the gas-phase dissociative electron attachment e⁻ + Mg(NEtMe)2 → Mg(NEtMe)⁻ + NEtMe was studied in PBE0-D3(BJ)//ωB97X-D3(BJ) (remark: not checked against measurements), where its thermochemical reaction threshold ΔE(0 K) equals 1.71 eV.
Within r²SCAN+rVV10, the reaction Zr(OCH3)2* + F* + Si(CH3)3(OCH3)(g) → Zr(OCH3)3* + SiF(CH3)3(g) at the added Zr atom (originally bonded to 6 F) on β-ZrF<sub>4</sub>(100) with one extra ZrF<sub>4</sub> unit (1.54 nm² supercell) (remark: not checked against measurements) is found to have a ligand-uptake reaction energy of -0.45 eV.